{"formula": "conversion of the ring species cyclo[CCH(O)CH2CHCHCH]* to cyclo[CCH(O)CHCHCHCH]* with release of H* onto Ru(10-11)", "xc": "RPBE//rev-vdW-DF2", "remark": "not checked against measurements", "ΔE_rxn (species adsorbed separately) [eV]": -0.36}
{"formula": "surface reaction CH2CH(ads) + O(ads) → CH2C(ads) + OH(ads) on Mo(321)", "xc": "r²SCAN+rVV10//rev-vdW-DF2", "remark": "not checked against measurements", "ΔE_rxn (species adsorbed separately) [eV]": 0.26}